Simulation summary

Formula, Symmetry, Functional, Average hole effective mass [m_e]
monoclinic Sc2MgTe2I4, No. 12, "r²SCAN+rVV10, averaged at 300 K", 0.60